Computed values

crystal  space group  case  theory  average phonon linewidth-to-frequency ratio at 300 K from the Boltzmann transport equation with r2SCAN [%]
YHfF7  P21  temperature: 300  Boltzmann equation in r2SCAN  9.6